Calculated properties

## Ag4 Pt1 (space group R-3m, #166)
MACE-MPA-0 (machine-learned potential) results
softest optical mode frequency at q = 0 (negative if unstable): 35.65 cm^-1

## tetragonal platinous sulfide, -1.5% biaxial strain in the (001) plane
WC results
softest optical mode frequency at q = 0 (negative if unstable): 105.2 cm^-1

## Ga1 Ge1 Hf4 Si2 (space group P-6m2, #187)
GGA-PBEsol results
softest optical mode frequency at q = 0 (negative if unstable): 68.15 cm^-1

## Ga4 Ir8 Li1 Mg1 Zn2 (space group I4/mmm, #139)
MACE-MPA-0 (machine-learned potential) results
softest optical mode frequency at q = 0 (negative if unstable): 73.86 cm^-1

## Sc3Rh2Pt (space group P4/mmm)
HSE06 hybrid DFT results
softest optical mode frequency at q = 0 (negative if unstable): 83.61 cm^-1

## Y3Ni4Pb4 (space group Immm)
MACE-MPA-0 (machine-learned potential) results
softest optical mode frequency at q = 0 (negative if unstable): -37.45 cm^-1

## Au2 Sc1 Sn2 Y1 (space group P3m1, #156)
PET-MAD-S 1.6 (machine-learned potential) results
softest optical mode frequency at q = 0 (negative if unstable): 61.55 cm^-1

## C5H10N2O6 (space group P2_1, #4), at 2 GPa
r2SCAN+D3(BJ) results
softest optical mode frequency at q = 0 (negative if unstable): 70.92 cm^-1

## C20H20F6O4PS12 (space group P-1, #2), at 1 GPa
rVV10 results
softest optical mode frequency at q = 0 (negative if unstable): 38.51 cm^-1

## C14H8Te2 (space group P2_1/c, #14)
r2SCAN+D4 results
softest optical mode frequency at q = 0 (negative if unstable): 19.77 cm^-1
orientationally averaged electronic relative permittivity εr,∞: 3.660
n∞ (orientational average): 1.913

## RhNi7 (space group Fm-3m)
DFT-LDA results
softest optical mode frequency at q = 0 (negative if unstable): 131.5 cm^-1

## Zr6RuRh (space group I4/mmm)
PET-MAD-S 1.6 (machine-learned potential) results
softest optical mode frequency at q = 0 (negative if unstable): 113.8 cm^-1

## Ag6 Cu1 (space group R-3, #148)
MACE-MPA-0 (machine-learned potential) results
softest optical mode frequency at q = 0 (negative if unstable): 78.65 cm^-1

## Mo4 Nb3 Ru1 (space group P4/mmm, #123)
MACE-MPA-0 (machine-learned potential) results
softest optical mode frequency at q = 0 (negative if unstable): 57.77 cm^-1

## Nb3 Ta5 (space group Im-3m, #229)
GGA-PBEsol results
softest optical mode frequency at q = 0 (negative if unstable): 100.9 cm^-1

## TiRhAgSn (space group F-43m)
GGA-PBEsol results
softest optical mode frequency at q = 0 (negative if unstable): 101.8 cm^-1

## Li2 Lu1 Na1 P2 (space group P-3m1, #164)
GGA-PBEsol results
softest optical mode frequency at q = 0 (negative if unstable): 121.7 cm^-1
orientationally averaged electronic relative permittivity εr,∞: 10.97
n∞ (orientational average): 3.311

## Tl2MgH4 (space group I4/mmm)
GGA-PBEsol results
softest optical mode frequency at q = 0 (negative if unstable): -59.91 cm^-1

## F6 Nb1 Zn1 (space group Fm-3m, #225)
GGA-PBEsol results
softest optical mode frequency at q = 0 (negative if unstable): -31.59 cm^-1

## HfMnPtRh (space group F-43m)
PET-OMat-S (machine-learned potential) results
softest optical mode frequency at q = 0 (negative if unstable): 91.30 cm^-1

## Ag5 Cr1 (space group Cmmm, #65)
MACE-MPA-0 (machine-learned potential) results
softest optical mode frequency at q = 0 (negative if unstable): 88.76 cm^-1

## Pt2AgS4 (space group P2/m)
MACE-MPA-0 (machine-learned potential) results
softest optical mode frequency at q = 0 (negative if unstable): 53.78 cm^-1

## Al3 Mo1 Sc2 Ti2 (space group I-4m2, #119)
PET-OMat-S (machine-learned potential) results
softest optical mode frequency at q = 0 (negative if unstable): 107.6 cm^-1

## Au1 Li4 (space group I4/m, #87)
DFT-LDA results
softest optical mode frequency at q = 0 (negative if unstable): 183.8 cm^-1